an isolated In adatom at the A-type step (square microfacet) of Ag(111) was studied in transition-state theory on r2SCAN+rVV10 (remark: this method missed its lab check on barriers), where its rate per path of descending the step by a hop (25 °C) equals 1.2e+07 s⁻¹, its rate per path of descending the step by a hop (100 °C) equals 1.2e+08 s⁻¹, its rate per path of descending the step by a hop (250 °C) equals 1.5e+09 s⁻¹ and its rate per path of descending the step by a hop (400 °C) equals 6.3e+09 s⁻¹.

Within transition-state theory on RPBE, a single Ir adatom at a B step (with a triangular microfacet) of fcc Co(111) (remark: the same calculation in r2SCAN+rVV10 missed its lab check on barriers; the adatom is metastable, as it's lower once it enters or rearranges the surface) is found to have a rate per path of descending the step by a hop (25 °C) of 2.5e-05 s⁻¹, a rate per path of descending the step by a hop (100 °C) of 0.061 s⁻¹, a rate per path of descending the step by a hop (250 °C) of 440 s⁻¹ and a rate per path of descending the step by a hop (400 °C) of 60000 s⁻¹.

Within transition-state theory on r2SCAN+rVV10, a single Fe adatom at a close-packed step of W(110) (remark: this method missed its lab check on barriers; the slab's magnetism may be an artefact) is found to have a rate per path of descending the step by a hop (25 °C) of 3e-06 s⁻¹, a rate per path of descending the step by a hop (100 °C) of 0.012 s⁻¹, a rate per path of descending the step by a hop (250 °C) of 170 s⁻¹ and a rate per path of descending the step by a hop (400 °C) of 33000 s⁻¹.

an isolated Mn adatom at the A-type step (square microfacet) of Ni(111) was studied in transition-state theory on r2SCAN+rVV10 with RPBE's prefactor (remark: this method missed its lab check on barriers), where its rate per path of descending the step by a hop (25 °C) equals 37000 s⁻¹, its rate per path of descending the step by a hop (100 °C) equals 1.3e+06 s⁻¹, its rate per path of descending the step by a hop (250 °C) equals 7.3e+07 s⁻¹ and its rate per path of descending the step by a hop (400 °C) equals 6.8e+08 s⁻¹.